Task: estimate the ωB97M-V//ωB97X-D3(BJ) result for the gas-phase dissociation ZnMe(SiMe3)⁺ → Zn(SiMe3) + CH3⁺ (remark: not checked against measurements).
Answer: ΔE of dissociation at 0 K 5.01 eV

Q: What does optB88-vdW//r²SCAN+rVV10 give for the reaction Mo(CO)6 → Mo(CO)5* + CO* at a full inhibitor layer of butylphosphonic acid (bound by BuPO3H2 → PC4H10O3* + ½ H2; 5.9 per nm²), less one molecule per cell, on clean Mo(110) surface (1.54 nm² of surface per supercell) (remark: not checked against measurements; from a constrained structure, not a true saddle; the reference layer relaxed to a lower form)?
A: The apparent activation energy relative to the separated reactants is 6.75 eV, the reaction barrier from the adsorbed state is 7.34 eV and the TS energy on the inhibited surface relative to that on the uninhibited surface, each at its best site is 11.06 eV.